Calculated properties

We ran r2SCAN on r2SCAN+rVV10 geometries on the reaction Si-O + HBr → Si-Br + H-O of one molecule with one Si-O bond in a-SiOCN (11 at.% H, Si₄₀O₄₀N₁₈C₁₀H₁₄ supercell) (at one 1.63 Å bond picked for a low transition state, with the attacked Si bonded to 4 O, and the leaving O to 2 Si at an angle of 144° to the bond) (remark: not checked against measurements; the glass is a bond-switching model) and found that its relative energy ΔE of the reactant complex (free gas + empty glass = 0) is -0.28 eV. We ran r2SCAN on an O atom (bonded to 3 In and 1 Ga; 3.04 Å from the defect) at interstitial H (charge -1; as a hydroxyl; nearest metals Ga at 2.5 Å, In at 2.7 Å, Ga at 2.7 Å, In at 2.9 Å and Ga at 3.1 Å) in amorphous In-Ga-Zn oxide (In:Ga:Zn = 3:1:1) (remark: not checked against measurements; a learned potential made the glass; it may ionize in a larger cell; metals trap two of the electrons, and in HSE06 such forms are almost never as stable as charge +1; includes a lasting rearrangement of the glass; without the cell's charged background, about 0.2 eV higher per unit of positive charge; with the core hole its sign may differ) and found that its ΔE_B(O 1s, initial state) with respect to the pristine-film O average is 0.00 eV and its initial-state oxygen 1s core-electron binding energy minus that of the same atom without the defect is 0.36 eV. We ran r2SCAN on a germanium-for-gallium substitution adjacent to a manganese-for-gallium substitution (GeGa–MnGa) in hexagonal GaN (net spin 4 μB at charge +1 and 5 μB at charge 0) (remark: such values missed their lab check) and found that its lattice relaxation energy in charge state +1, starting from the relaxed structure of charge state 0 is 0.57 eV, its electron–phonon coupling strength (Huang–Rhys factor) in charge state +1, from the geometry of charge state 0 is 10, its ħω_eff, charge state q = +1, along the +1/0 configuration coordinate is 50 meV, its lattice relaxation energy in charge state 0, starting from the relaxed structure of charge state +1 is 0.63 eV, its electron–phonon coupling strength (Huang–Rhys factor) in charge state 0, from the geometry of charge state +1 is 11 and its ħω_eff, charge state q = 0, along the +1/0 configuration coordinate is 50 meV. When a Ga atom (bonded to 4 O; 3.58 Å from the defect) at interstitial H (charge +1; as a hydroxyl; nearest metals Ga at 2.4 Å, Ga at 2.5 Å, Ga at 2.7 Å, Ga at 3.0 Å and Ga at 3.5 Å) in amorphous Ga₂O₃ (a-Ga₂O₃) is calculated with LAK on r2SCAN geometries (remark: such values missed their lab check; a learned potential made the glass; includes a lasting rearrangement of the glass), the nuclear quadrupole coupling constant C_Q of ⁷¹Ga is 15.3 MHz. We ran rev-vdW-DF2 on atomic H adsorbed on Al-terminated Al3Ti(110) precovered with 17.9 Ti per nm² (1.4 nm² cell) (remark: the surface itself rearranges; the program warned about an electronic state) and found that its adsorption-induced work function change is -0.01 eV and its harmonic ν_max of the adsorbate is 1058 cm-1. We ran LDA on polar orthorhombic (Pca21) Hf₀.₅Zr₀.₅O₂ with Zn on 3.12% of the cation sites and W on 3.12% of the cation sites (stress-free, one quasi-random Hf15Zr15ZnWO64 cell) (remark: not checked against measurements) and found that its bulk modulus (Voigt–Reuss–Hill average) is 221 GPa and its G_VRH is 108 GPa. We ran HSE06-D3(BJ)//r2SCAN+rVV10 on the reaction CdCl2* → Cd vacancy + CdCl2(g) at a top Cd atom (originally bonded to 7 F) on CdF₂ surface with (111) orientation (1.50 nm² cell) (remark: not checked against measurements) and found that its ΔE_des of the etch product is 4.15 eV. When the solution-phase reaction HCl + In(OH)₂(OInCl₂(H₂O))(H₂O) → InCl₃(H₂O) + In(OH)₃(H₂O) (H2O solvent) (undissociated molecules at 1 mol/L in pure water, no explicit solvent) is calculated with ωB97M-V/SMD//B3LYP-D4 (remark: checked against only a few measurements), the free-energy change ΔG from reactants to products at 25 °C is -40.0 kJ mol⁻¹ and the ΔE_elec of reaction is -26.2 kJ mol⁻¹. When the band of the Mo-O stretch of OH bonded to two La and Mo (one mode per cell) at the reacting site after the step O-H* + MoO2Cl2 → O-MoO2Cl* + HCl on hydroxylated hexagonal La₂O₃(0001) with 10.0 × 10¹⁴ OH per cm² (1.2 nm² cell) is calculated with rev-vdW-DF2 (remark: such values missed their lab check in r2SCAN+rVV10; one of several forms of this termination; the product may have lower forms), the ν̃_harm is 493 cm-1. We ran ωB97M-V//ωB97X-D3(BJ) on the gas-phase dissociative electron attachment e⁻ + CrO2(OH)(OtBu) → CrO2(OH) + OtBu⁻ (remark: not checked against measurements; the double hybrid and the other functionals disagree) and found that its 0 K thermochemical limit for the reaction is 1.14 eV. When gaseous InCl(hfac) (name: chloro(hexafluoroacetylacetonato)indium) is calculated with ωB97M-V//ωB97X-D3(BJ) (remark: not checked against measurements), the adiabatic ionization energy is 7.68 eV. We ran RPBE-D3//r2SCAN+rVV10 on AlMe2(OiPr) adsorbed on fluorinated bixbyite In2O3(111), with 3.4 bridging F per nm² (coverage 0.56 per nm², intact) (remark: not checked against measurements; counts from the monomer, though the vapour can be largely dimers; at best metastable, as a reacted form is lower in r2SCAN+rVV10) and found that its E_slab+ads − E_slab − E_ads,free is -2.19 eV. When an O atom (bonded to 2 In, 1 Ga and 1 Zn; to 1 In, 1 Ga and 1 Zn without the defect; 2.54 Å from the defect) at an O vacancy with one H 2.0 Å away (charge -1; as H on metal; the missing O was bonded to 1 In and 2 Ga; the metals nearest to the vacant site are Ga at 1.5 Å, In at 1.6 Å, Ga at 2.3 Å, Ga at 3.3 Å and Zn at 3.6 Å) in a-InGaZnO (In:Ga:Zn = 1:4:1) is calculated with HSE06 on r2SCAN geometries (remark: such values missed their lab check; a learned potential made the glass; metals trap two of the electrons, and in HSE06 such forms are almost never as stable as charge +1), the C_Q(¹⁷O) is -4.18 MHz. We ran TASK on Ga vacancy near the pseudomorphic Al₀.₂₅Ga₀.₇₅N/GaN(0001) interface (6.2 Å into the GaN from interface 1, the Ga face, (0001), of GaN against Al0.25Ga0.75N, at a site bonded to 4 N) (remark: one site in one model; a broken-symmetry spin state; the same calculation in HSE06 missed its lab check) and found that its effective Hubbard correlation energy U of the defect at charge 0 is 0.83 eV. When Be at the Σ3 (111)[1-10] symmetric tilt grain boundary in bcc Mo (one solute atom per 0.69 nm²) is calculated with r2SCAN (remark: not checked against measurements), the FS segregation energy with the solute in its most stable site on either fracture surface, substitutional site in bulk Mo as zero (negative = bound) is -1.02 eV. We ran RPBE//rev-vdW-DF2 on AlH(CH₃)₂* dissociation to AlH(CH₃)* + CH₃* on Ir-precovered IrAl(110) (Al/Ir termination, 15.6 Ir adatoms nm⁻²) (1.02 nm² cell) (remark: a bond is so stretched that an adsorbate may be little more than its pieces; a pose with a barely broken bond is lower; an adsorbed state may be short-lived; it may split as it lands; further bonds break past the saddle) and found that its intrinsic activation energy of the surface step, from the adsorbed reactant is 0.45 eV. When bare NiAl(110) following nitrogen adsorption, 4.3 × 10¹⁴ cm⁻² N added (0.92 nm² cell) is calculated with r2SCAN+rVV10 (remark: a rebuilt layer, which a real surface needn't reach; from a provisional projection), the mean ICOHP of the intact Al–Ni back bonds after modification, for surface Al bonded to 1 added N is -1.44 eV. When SiH₃ adsorbed on (112)-oriented, Si-terminated tetragonal WSi₂ after prior adsorption of 16.9 F atoms/nm² (1.24 nm² cell) is calculated with rev-vdW-DF2 (remark: the surface itself rearranges; the layer rearranges into a higher form than its reference, and a lower one may exist; the layer has a lower arrangement that the search missed; may include a further rebuilding of the surface), the net QTAIM charge on the adsorbate is 0.50 e, the adsorption-induced work function change is -0.59 eV and the harmonic ν_max of the adsorbate is 2210 cm-1. When a chromium-for-indium substitution (CrIn) in zinc-blende InP (in its lowest form at each charge) is calculated with DD-r2SCAN, the defect relaxation volume in charge state +1 at E_F = E_VBM is -11.9 Å^3, the relaxation volume ΔV_rel of the +1 charge state, Fermi energy at the conduction band edge is 2.1 Å^3, the ∂E^f/∂ε_biax, (001) plane, tensile ε > 0, q = +1, E_F = VBM is 48 meV/% and the strain derivative of the defect formation energy under uniaxial tension along [110], charge state +1, Fermi level at the VBM is 24 meV/%. We ran LAK on r2SCAN geometries on a Zn atom (bonded to 4 O; 3.40 Å from the defect) at an O vacancy (charge +2; the missing O was bonded to 2 In and 2 Zn; nearest metals In at 2.4 Å, In at 2.5 Å, Zn at 2.6 Å, Zn at 2.6 Å and Zn at 3.4 Å) in amorphous In-Zn-O with In:Zn = 1:5 (remark: such values missed their lab check; a learned potential made the glass) and found that its QCC C_Q for Zn-67 is 19.1 MHz. When a C atom (bonded to 3 H and Si) of intact adsorbed SiMeCl3 on Ir(111) surface with a 1/4 ML (2×2) oxygen overlayer in fcc hollow sites (coverage 0.98 per nm²) is calculated with r2SCAN+rVV10 (remark: at best metastable, as a reacted form is lower), the C-H bond distance is 1.09 Å, the C-Si bond distance is 1.83 Å and the z − z(top heavy atom of the adsorbate-free surface) is 2.8 Å. We ran PBEsol on Ca-Zr co-doped h-BN-like AlN (8.33% Ca, 8.33% Zr of cation sites), constrained to be planar (clamped to the wurtzite phase's (0001) plane at -1% biaxial strain, one quasi-random Al40Ca4Zr4N48 cell) (remark: not checked against measurements) and found that its total energy difference with respect to the wurtzite-phase film is 389.4 meV per formula unit. When the reaction Ru(Me-amd)2(CO)2* → Ru(CH3NC(CH3)NCH2)(Me-amd)(CO)2* + H* on Ru(0001) precovered with 7.5 O per nm² (1.59 nm² cell, Me-amd: N,N'-dimethylacetamidinate) is calculated with rev-vdW-DF2 (remark: this method missed its lab check on clean surfaces' barriers; the clean surface was searched harder than the layer), the coverage-induced shift of the transition-state energy from its clean-surface value, both relative to the gas phase is 1.26 eV. We ran binary-encounter-Bethe (BEB) theory on G0W0 levels//ωB97X-D3(BJ) on gaseous MnBr3 (name: manganese tribromide) (remark: not checked against measurements) and found that its maximum total ionisation cross section by electron impact is 15.9 Å² and its electron energy E_max at peak ionization cross section is 66 eV. When the reaction Ni(EtCp)* → Ni(cyclo[C(CHCH3)CHCHCHCH])* + H* on Al-terminated Ni2Al3(10-11) is calculated with RPBE//rev-vdW-DF2 (remark: this method puts whole depositions too far uphill), the surface reaction energy ΔE, each adsorbate in its own cell is -0.01 eV. When Zr diffusion in the Σ9 symmetric tilt grain boundary of fcc Cu with (221) boundary plane and [1-10] tilt axis is calculated with r2SCAN (remark: this method missed its lab check; may depend on the cell's width), the activation enthalpy of diffusion in the [11-4] direction, including any defect formation enthalpy is 1.89 eV, the minimum activation energy over directions, referenced to bulk diffusion is -0.64 eV and the minimum Q_gb plus segregation energy, relative to lattice diffusion is -1.59 eV. When Mg on Si's site next to Ti on Si's site in β-Si3N4 in P63/m (net spin 1 μB at charge -1 and 0 μB at charge -2) is calculated with HISS (remark: this method missed its lab check), the (-2/-1) level relative to the valence band maximum is 1.80 eV and the (-2/-1) level's depth below the conduction band minimum is 4.82 eV. When a cadmium-for-iridium substitution (CdIr) in IrSi in Pnma, no. 62 (rich limits set by the pure elements or spontaneous vacancies, ignoring other compounds) is calculated with r2SCAN (remark: not checked against measurements), the solution energy of Cd under Ir-rich conditions, relative to bulk Cd is 1.81 eV and the solution energy of Cd under Si-rich conditions, relative to bulk Cd is 0.35 eV. When Ca on Al's site next to Mg on Al's site in wurtzite AlN in P63mc (charge +1, spin 3/2, about Cs symmetry, nucleus: Al with 4 N at 1.86 to 1.91 Å, 3.91 Å from the atom with the most spin, mean of 2 alike) is calculated with PBEsol on HSE06 geometries (remark: a state with opposed spins is lower; the ground state is unsure), the ²⁷Al quadrupolar coupling constant is 4.97 MHz and the Voronoi atomic spin population ρ is -0.001 electrons. When SiH₃ on Co/Si-terminated CoSi(100) with 3.4 preadsorbed CO per nm² (1.17 nm² cell) is calculated with rev-vdW-DF2, the shortest Si–Co bond length between adsorbate and surface is 2.29 Å, the shortest bond from adsorbate Si to surface Si is 2.69 Å, the shortest H–Co bond length between adsorbate and surface is 1.58 Å and the r_max(Si–H), adsorbate-internal bonds is 1.73 Å. When an arsenic-for-silicon substitution adjacent to a hafnium-for-silicon substitution (AsSi–HfSi) in alpha-quartz SiO₂ (charge 0, spin 1/2, about C1 symmetry, nucleus: O with 1 Si at 1.63 Å and 1 As at 1.75 Å, 1.75 Å from the atom with the most spin) is calculated with HSE06 (remark: this charge is never the stable one), the principal component of A(¹⁷O) with the smallest absolute value is -28.9 MHz, the ¹⁷O A-tensor eigenvalue of intermediate magnitude is -29.1 MHz, the ¹⁷O A-tensor eigenvalue of largest magnitude is -58.2 MHz and the core-polarisation term of the isotropic ¹⁷O HFCC is 6.88 MHz. We ran RPBE on r2SCAN geometries on V_Ti-mediated Cr_Ti diffusion in Ti₂CN in I4₁/amd, no. 141 (an ordered alloy) (remark: not checked against measurements; activation energies built on it missed their lab check) and found that its migration energy for three-dimensional diffusion is 3.88 eV and its energy of the highest solute–vacancy exchange transition state above the lowest-energy solute–vacancy pair is 3.55 eV.